Calculated properties

compound	case	method	mean bond length from Ca to the ligand's alcohol OH [Å]	mean bond length from Ca to the ligand's carboxyl O [Å]	mean bond length from Ca to water [Å]	number of hydrogen bonds donated to the outer waters	number of hydrogen bonds accepted from the outer waters
[Ca(C4H4O6)(H2O)5]⁰(aq)	dodecahedral, singlet, ligand bound by 2 alcohol OH and 1 carboxyl O, protonated at coordinated alcohol O ×2; ligand, in any protonation state: L-tartrate	B3LYP-D4/C-PCM with 12 explicit outer waters	2.500	2.468	2.486	10	8